Calculated properties

r2SCAN+rVV10 predicts that a 4-layer stack of InSe in AbbA CaaC AbbA BaaB stacking (bottom-up stacking notation, uppercase anions) (remark: not checked against measurements) has a calculated VBM–CBM gap of 1.18 eV. HISS + transition-state theory with a kT/h prefactor gives a Si dangling bond (backed by two Si and one O) near the interface of HfO2/SiO2 on Si(001) (0.5 Å into the Si from interface 4, the lower (001) face of Si against SiO2, total charge 0, reaction: Si-H → bare Si + H on a nearby anion) (remark: one path at one site in one model; the same calculation in HSE06 missed its lab check) a decadic logarithm of the forward rate constant in 1/s, corrected for zero-point energy, at 125 °C of -23.9 and a decadic logarithm of the forward rate constant in 1/s, corrected for zero-point energy, at 400 °C of -8.6. LC-ωPBE-D3(BJ)/SMD//B3LYP-D4 predicts that the reaction of the SiO2 model cluster Si(OH)F2-OSiH3 with OH⁻ and N(CH3)4⁺ in water that breaks the Si–O bond (with 3 extra water molecules treated explicitly, 1 mol L⁻¹ preassembled etchant, via an associative pathway) (remark: this method missed its lab check) has a reactant-complex free energy at 25 °C, referenced to the free reactants of -41.9 kJ mol⁻¹, a ΔG‡(TS1) relative to separated reactants (Si–O formation + 2 H transfers, 25 °C) of 17.4 kJ mol⁻¹, a ΔG of the adduct intermediate with respect to the separate reactants at 25 °C of -56.8 kJ mol⁻¹, a G_rel(TS2) at 25 °C (Si–O bond rupture, isolated reactants = 0) of 3.9 kJ mol⁻¹ and a relative Gibbs energy of the post-reaction complex (25 °C, separated reactants as zero) of -34.6 kJ mol⁻¹. LAK on r2SCAN geometries gives a Zn atom (bonded to 5 O; to 4 O without the defect; 3.86 Å from the defect) at an O vacancy holding two H (charge +2; as one H on metal and a hydroxyl; the missing O was bonded to 1 In, 2 Ga and 1 Zn; nearest metals Ga at 1.7 Å, Ga at 2.2 Å, In at 2.4 Å, Zn at 2.5 Å and Zn at 3.6 Å) in amorphous indium gallium zinc oxide with an atomic ratio of In:Ga:Zn = 1:2:1 (remark: such values missed their lab check; a learned potential made the glass) a ⁶⁷Zn quadrupolar coupling constant C_Q of -25.4 MHz.